Calculated properties

Within LAK on r2SCAN geometries, a Zn atom (bonded to 4 O; 3.28 Å from the defect) at interstitial H (charge -1; as H on metal; nearest metals In at 1.8 Å, In at 2.8 Å, Zn at 3.1 Å, Ga at 3.1 Å and Zn at 3.3 Å) in a-InGaZnO4 obtained at a quenching rate of 270 K ps⁻¹ (remark: such values missed their lab check; a learned potential made the glass; usually not the lowest form at this charge) is found to have a nuclear quadrupole coupling constant C_Q of ⁶⁷Zn of 22.2 MHz.